[r2SCAN+rVV10] Zr2Pt9Sn (P4/mmm, tetragonal), Cu_Pt defect (site 2 of 4), substitution level 1/18 (remark: doubtful: it includes the strain energy of another functional's geometry): substitution energy E_sub = 1.15 eV
[DFT (PBEsol)] (110)-oriented FeCo4Ge surface (C2/m, monoclinic), d_slab = 12.6 Å: density of states N(E) averaged over approximately E_F ± 0.2 eV = 1.100 states/eV per atom, spin polarisation near the Fermi level = -56.07 %, max. atomic spin moment m_s = 2.398 μB
[r2SCAN+rVV10] potassium hexafluoroiridate(V) (R-3m, rhombohedral), (11-20) facet, d_slab = 3.8 Å: ionization energy = 7.21 eV
[hybrid DFT (HSE06)] L10 CoPt (P4/mmm), Be substituting for Co, 1 in 16: max. atomic spin moment m_s = 2.429 μB
[DFT (r2SCAN)] Ti2SiAs3 (P-4m2), neutral As vacancy (8-fold site), 48-atom cell: density of states N(E) averaged over approximately E_F ± 0.4 eV = 0.339 states/eV per atom
[hybrid DFT (HSE06)] epsilon-titanium monoxide (remark: doubtful: the average over energy may be far from the value at the Fermi level itself, and can even change the other way): density of states N(E) averaged over approximately E_F ± 0.4 eV = 0.076 states/eV per atom
[r2SCAN+rVV10] K2PdF3Cl (Amm2, orthorhombic), neutral V_Cl defect, 28-atom host supercell, chemical potentials taken from the elemental phases (remark: doubtful: it includes the strain energy of another functional's geometry): defect formation energy = 2.65 eV
[DFT (r2SCAN)] FrTlCl3, (110) film, about 8 Å thick, with F for the outermost Cl: electron affinity = 3.65 eV
[DFT (r2SCAN)] Mg4Ir2GeSi (P-6m2), Sb substituting for Ge, 1 in 4: a-axis length = 4.259 Å, c-axis lattice parameter = 8.748 Å, mean dopant-site bond length (CN = 3) = 2.536 Å, change in cell volume per atom = 1.371 %
[DFT (PBEsol)] (010)-oriented ordered Cd0.2Zn0.8Se0.6Te0.4 surface (Imm2, orthorhombic), d_slab = 4.2 Å: surface energy = 0.30 J/m2
[BEEF-vdW] (010)-oriented La3Au2Si4 surface (C2/m, monoclinic), d_slab = 8.5 Å: density of states N(E) averaged over approximately E_F ± 0.2 eV = 0.497 states/eV per atom
[DFT-LDA] (110)-oriented NbAu2Ag surface (P4/mmm, tetragonal), d_slab = 8.1 Å: density of states N(E) averaged over approximately E_F ± 0.2 eV = 0.889 states/eV per atom
[PET-MAD-S 1.6+D3(BJ) (machine-learned potential)] KClF2 (R-3m, rhombohedral): wavenumber of the lowest-lying optical phonon at the Brillouin zone centre (negative if imaginary) = 86.25 cm^-1
[DFT (PBEsol)] (110)-oriented full-Heusler MgPd2Sb surface, d_slab = 11.4 Å: density of states N(E) averaged over approximately E_F ± 0.2 eV = 0.365 states/eV per atom
[HSEsol] (10-10)-oriented Y2ZrIr3 surface (P63/mmc, hexagonal), d_slab = 14.6 Å: work function φ = 3.47 eV
[DFT (r2SCAN)] ordered Sn0.125Ge0.875Te (Pm, monoclinic), neutral V_Te defect (site 3 of 6), periodic cell with 32 atoms: calculated widest DOS gap near the Fermi level E_F = 0.312 eV, calculated E_LUMO − E_HOMO = 0.000 eV
[HSE12+SOC] SrMgAg, (100) surface slab, ~9 Å thick, indexed on the ordered crystal's axes, outermost Ag replaced by Hg: calculated band gap = 0.00 eV
[DFT (PBEsol)] CaPtZnAl2 (I4mm, tetragonal), Mg_Zn defect, substitution level 1/9: substitution energy E_sub = 0.73 eV
[HISS] RbH2OF (Pnma, orthorhombic): calculated band gap = 8.42 eV
[DFT (PBEsol)] La4Ag3AuSi4 (Imm2): formation energy from the elements = -0.66 eV per atom
[HISS] BeZn2Te3, (100) surface slab, ~8 Å slab cut parallel to {110} of the cubic parent structure, with O occupying the outermost Te sites: calculated E_g^dir = 2.335 eV
[DFT (r2SCAN)] In2GaPSb2 (I-4m2), (100) surface, 6.6 Å film: electron affinity = 4.48 eV
[DFT (r2SCAN)] TiSiC2 (P63mc, hexagonal), Sb_Ti defect, substitution level 1/8: a-axis length = 3.192 Å, c-axis lattice parameter = 10.76 Å, mean dopant-site bond length (CN = 4) = 2.104 Å, change in cell volume per atom = 1.322 %
[r2SCAN+D3(BJ)] PtTeSe4 (C2/m, monoclinic), P_Se defect (2-fold site), substitution level 1/24 (remark: doubtful: it includes the strain energy of another functional's geometry): substitution energy E_sub = 0.38 eV